compound; symmetry; case; functional; remark; result
ErNiC2; Amm2; -; optB86b-vdW+U; -; "D(E) averaged from about 0.2 eV below to about 0.2 eV above EF 0.315 states/eV per atom; average vF 3.498 10⁵ m/s; DOS spin polarization near EF 0.28 %; maximum site-projected spin moment 2.975 μ_B"
In3P2As; Pmn21; (100) surface, 10.5 Å film; r²SCAN+D4+SOC; -; conduction band minimum below the vacuum level 4.00 eV
trigonal AlGeTe₃; P3̄1m; free-standing 2D crystal, 1L; DFT-r2SCAN; -; conduction band minimum below the vacuum level 3.90 eV
monoclinic LiAuS₂ (110) surface; C2/m; 12.6 Å thin film; DFT-PBEsol; -; valence band maximum below the vacuum level 5.36 eV
tetragonal SrAu₂Ge₂ (110) surface; P4/nmm; 8.9 Å thin film; DFT-PBEsol; -; surface energy σ 0.87 J/m²
monoclinic CaMg₃Zn (001) surface; P2₁/m; 7.8 Å thin film; DFT-r2SCAN; -; "mean NN distance 2.840 Å; separation of the film's two opposite outermost atomic planes 6.064 Å; shortest interatomic contact 2.757 Å"
cubic MnRuIrGe (110) surface; F4̄3m; 4.2 Å thin film; DFT-r2SCAN; doubtful; "mean NN distance 2.583 Å; separation of the film's two opposite outermost atomic planes 2.650 Å; shortest interatomic contact 2.566 Å"
rhombohedral LaNiO₃; -; substitutional Pd impurity at the Ni site (Pd_Ni), site fraction 1/8; PBEsol+DMFT; -; "max. long-lived d moment (PM state) 1.109 μ_B; maximum instantaneous local moment of a d shell 1.516 μ_B"